DFT results

With HSE06 hybrid DFT, we obtain for an N vacancy with added 2 F near the interface of Si3N4 on Si(001) (0.1 Å deep in Si, measured from interface 1) (remark: one site in one model; not checked against measurements) a binding energy (positive if bound) relative to 2 separate atoms of interstitial F 4.5 Å into the amorphous Si3N4 (Fermi level at the VBM of Si) of 6.17 eV, a binding energy (positive if bound) relative to 2 separate atoms of interstitial F 4.5 Å into the amorphous Si3N4 (Fermi level at mid-gap of Si) of 4.84 eV and a binding energy (positive if bound) relative to 2 separate atoms of interstitial F 4.5 Å into the amorphous Si3N4 (Fermi level at the CBM of Si) of 3.21 eV.